Simulation summary

Compound & Space group & Case & Method & Remark & Result \\
\hline
Nb2MoWSe8 & - & sheet & DFT-r2SCAN & - & ionization energy 5.60 eV \\
PtPdSe2S2 & P21, #4 & - & rev-vdW-DF2 & - & lattice parameter a 5.628 Å; b-axis lattice constant 7.796 Å; c lattice constant 5.741 Å \\
ordered Cd0.5Mg0.5S0.5Se0.5 & R3m, #160 & (11-20) face, 8.4 Å film & SevenNet-l3i5+D3(BJ) (machine-learned potential) & - & surface formation energy 0.61 J/m² \\
Ta2PdSe6 & C2/m, #12 & isolated sheet, 1 layer & r2SCAN+D3(BJ) & - & density of states N(E) averaged over approximately EF ± 0.2 eV 0.126 states/eV per atom \\
ordered In0.75Ga0.25Se & Pm, #6 & - & PBE+D3(BJ) & - & lattice parameter a 6.884 Å; b-axis lattice constant 3.967 Å; c lattice constant 8.541 Å; mass density 5.401 g/cm³; average nearest-neighbour interatomic distance 2.589 Å; conventional unit cell angle β 105.8 degrees \\
TiRuO4 & Cmmm & (100) surface, 9.7 Å film & PBEsol+U & - & density of states N(E) averaged over approximately EF ± 0.2 eV 0.523 states/eV per atom; spin polarization near the Fermi level -22.65 %; largest atomic spin magnetic moment 1.439 Bohr magnetons \\
Al6N5P & P3m1, #156 & neutral N vacancy (VN) (site 5 of 5), 36-atom cell, from the pure elements & PET-OMat-S (machine-learned potential) & - & formation energy E_f 5.13 eV \\
ordered Sn0.5Ge0.5S0.5Te0.5 & Cm, #8 & (010) face, 8.4 Å film & DFT-r2SCAN & doubtful: it includes the strain energy of another functional's geometry & surface formation energy 0.24 J/m² \\